Ag3Sn [Pm-3m, no. 221]; PET-OMAD-S (machine-learned potential); wavenumber of the lowest-lying optical phonon at the Brillouin zone centre (negative if imaginary) 92.48 1/cm
ScInSi2O7 [C2, no. 5]; SevenNet-l3i5 (machine-learned potential); wavenumber of the lowest-lying optical phonon at the Brillouin zone centre (negative if imaginary) 120.8 1/cm
wurtzite InSb [P63mc], -1.5% biaxial strain in the (0001) plane; PET-OMAD-S+D3(BJ) (machine-learned potential); wavenumber of the lowest-lying optical phonon at the Brillouin zone centre (negative if imaginary) 27.00 1/cm
ordered Hf0.5Ti0.5N [Pmmn, no. 59], under biaxial strain of -1% in the (001) plane; PET-MAD-S 1.6 (machine-learned potential); wavenumber of the lowest-lying optical phonon at the Brillouin zone centre (negative if imaginary) 112.3 1/cm
ordered Ga0.5In0.5Sb [P3m1, no. 156]; PET-OMat-S (machine-learned potential); wavenumber of the lowest-lying optical phonon at the Brillouin zone centre (negative if imaginary) 31.57 1/cm
Pb2SnTiO6 [P4mm, no. 99]; DFT-PBEsol; wavenumber of the lowest-lying optical phonon at the Brillouin zone centre (negative if imaginary) -90.95 1/cm; mean high-frequency relative permittivity 6.768
Cd3Zn3Se2Te4 [P3m1, no. 156]; Stillinger-Weber (force field); wavenumber of the lowest-lying optical phonon at the Brillouin zone centre (negative if imaginary) 26.46 1/cm
V2WTa [Fm-3m, no. 225]; vdW-DF; wavenumber of the lowest-lying optical phonon at the Brillouin zone centre (negative if imaginary) 142.2 1/cm
ordered GaSe0.25S0.75 [P3m1, no. 156], under biaxial strain of -2.4% in the (0001) plane; PBE+D3(BJ); wavenumber of the lowest-lying optical phonon at the Brillouin zone centre (negative if imaginary) 21.60 1/cm; mean high-frequency relative permittivity 6.878; zero-frequency electronic refractive index (directional average) 2.623
CuZnO2 [P3m1, no. 156]; SevenNet-l3i5 (machine-learned potential); wavenumber of the lowest-lying optical phonon at the Brillouin zone centre (negative if imaginary) 32.73 1/cm
Sn2GeSeTe2 [P-3m1, no. 164]; DFT-PBE; wavenumber of the lowest-lying optical phonon at the Brillouin zone centre (negative if imaginary) -57.68 1/cm
SiGe3 [P-4m2], +1.2% biaxial strain in the (001) plane; DFT-PBEsol; wavenumber of the lowest-lying optical phonon at the Brillouin zone centre (negative if imaginary) 82.10 1/cm